Within DFT (r2SCAN), the (101) surface of Sc5Zn4Al (space group P4/mmm) (6.5 Å film) is found to have an electron work function of 3.6 eV.
Within DFT (PBEsol), hexagonal Nb$_4$B$_2$SnAs (space group P$\bar{6}$m2, No. 187) is found to have a formation energy per atom of -0.6 eV/atom.
A Pt dopant on an Ag site (Pt$_{Ag}$) (site 1 of 2) in tetragonal Ag$_2$HgGeTe$_4$ (space group I$\bar{4}$, No. 82) (substituted fraction x = 1/8) was studied in DFT (r2SCAN), where its ΔE$_{sub}$ equals 0.5 eV.
Hg substituting for Ga in CdGaNO (space group Pca21) (1 in 8) was studied in DFT (PBEsol), where its net spin magnetization integrated over the cell equals 1 Bohr magnetons and its largest atomic spin magnetic moment equals 0.318 Bohr magnetons.
Within r2SCAN+D3(BJ), tetragonal scandium palladium arsenide ScPd$_7$As$_2$(100) surface (space group I4/mmm, No. 139) (t$_{film}$ = 4.0 Å) is found to have an electron work function of 4.4 eV.
Within r2SCAN+SOC, orthorhombic Ir-Rh compound IrRh (space group Pmmn, No. 59) is found to have a density of states within about 0.4 eV of the Fermi energy of 1.060 states/eV per atom.
IrRh8 (space group I4/mmm) was studied in hybrid DFT (HSE06), where its density of states within about 0.2 eV of the Fermi energy equals 0.901 states/eV per atom.
Within DFT (r2SCAN), orthorhombic zirconium selenide Zr$_2$Se (space group Cmcm, No. 63) is found to have a cell length a of 3.507 Å, a cell length b of 6.085 Å, a cell parameter along the c axis of 12.34 Å, a mass per unit volume of 6.596 g/cm3, an average nearest-neighbor distance ⟨d$_{NN}$⟩ of 2.773 Å and a mean separation ⟨d⟩ between selenium and its 6 closest neighbors of 2.774 Å.